MgPt4PdSb [P4/mmm], neutral Pd-on-Sb antisite, 28-atom cell by r2SCAN → density of states within about 0.4 eV of the Fermi energy 0.641 states/eV per atom